Simulation summary

Crystal  Symmetry  System  Method  Surface energy [J/m²]
ZnRhFeTa  F-43m, No. 216  (1 1 0) slab, 4.2 Å thin film  DFT-PBEsol  2.40